Simulation summary

Calculations on a neutral Ga-on-In antisite defect (site 1 of 2) in AlGaIn2O6 (space group R3, No. 146) (40-atom supercell, elemental reference states) with PBE+D3 (remark: doubtful: it includes the strain energy of another functional's geometry) yield a ΔEf of -0.35 eV. Calculations on a neutral vacant Ir site in rutile IrO2 (in the oxygen-rich limit, using a cell of 24 atoms) with PBE (remark: doubtful: it includes the strain energy of another functional's geometry) yield a ΔEf of 0.01 eV. Calculations on a neutral vacant S site in a sheet of TaS2 (in the sulfur-rich limit, using a cell of 36 atoms) with PBEsol (remark: doubtful) yield a ΔEf of 2.31 eV. With MACE-MPA-0 (machine-learned potential), we obtain for a neutral vacant Sn site in SnSi2O6 (space group C2, No. 5) (36-atom supercell, elemental reference states) a ΔEf of 11.49 eV. Calculations on a neutral vacant Ti site (site 2 of 2) in MoTi4N5 (space group C2/m, No. 12) (30-atom supercell, elemental reference states) with r²SCAN+rVV10 (remark: doubtful: it includes the strain energy of another functional's geometry) yield a ΔEf of 2.84 eV. With PBE+D3(BJ), we obtain for a neutral S vacancy (site 5 of 8) in NbWMo2S8 (space group P3m1) (36-atom cell, from the pure elements) a ΔEf of 3.38 eV. With MACE-MPA-0 (machine-learned potential), we obtain for a neutral Al vacancy in In2AlN3 (space group P3m1) (24-atom cell, from the pure elements) a ΔEf of 7.77 eV. With PET-OMat-S (machine-learned potential), we obtain for neutral C in an interstitial position in hexagonal close-packed Pd (36-atom supercell, elemental reference states) a ΔEf of 0.12 eV. Calculations on a neutral As vacancy in cristobalite-type BAsO4 (space group I-4) (30-atom cell, from the pure elements) with r2SCAN yield a ΔEf of 9.43 eV. Calculations on neutral O in an interstitial position in alpha-Ti (space group P63/mmc, No. 194) (36-atom supercell, elemental reference states) with r2SCAN yield a ΔEf of -6.11 eV. Calculations on a neutral Bi-on-Pt antisite in half-Heusler LuPtBi (space group F-43m) (24-atom cell, from the pure elements) with LDA yield a ΔEf of 5.64 eV. With MACE-MPA-0 (machine-learned potential), we obtain for a neutral vacant W site in WNbSe4 (space group P-6m2, No. 187) (24-atom supercell, elemental reference states) (remark: doubtful: it includes the strain energy of another functional's geometry) a ΔEf of 2.89 eV.